{"formula": "Cu2 Mg1 Zn10", "sg": "Fmmm", "xc": "r2SCAN", "Cu quadrupolar coupling constant C_Q (absolute value) [MHz]": 13.1, "highest Cu NQR frequency [MHz]": 7.03}